Simulation summary

| formula | symmetry | system | measured | functional | result |
|---|---|---|---|---|---|
| sellaite (magnesium fluoride) | - | started as rutile | thermal conductivity = 0.151 W/(cm K) (293 K), thermal conductivity = 21 W/(m K) (single crystal, in the basal plane), thermal conductivity = 30 W/(m K) (single crystal, along c) | DFT-PBEsol | lowest optical phonon at the zone centre (negative if imaginary) 83.31 cm⁻¹; mean lattice thermal conductivity at 300 K 20.15 W/(m K); lattice thermal conductivity across the c axis at 300 K 16.75 W/(m K); lattice thermal conductivity along the c axis at 300 K 26.96 W/(m K); mean lattice thermal conductivity at 300 K with a single isotope of each element 20.44 W/(m K) |
| hafnium niobium tungsten phosphide (HfNb2WP4) | Pmm2, orthorhombic | - | - | HISS | calculated band gap 0.00 eV |
| ordered AgGaSe0.5S0.5Te | C2, monoclinic | - | - | DFT (LDA) | volume 25.0 Å³ per atom |
| ordered LaP0.75Sb0.25 | Cmmm, orthorhombic | - | - | hybrid DFT (HSE06) | energy of formation -1.69 eV per atom |